Simulation summary

crystal	space group	method	lowest optical phonon at the zone centre (negative if imaginary) [cm⁻¹]
GaAlBN₃	P3m1, No. 156	PET-MAD-S 1.6 (machine-learned potential)	150.2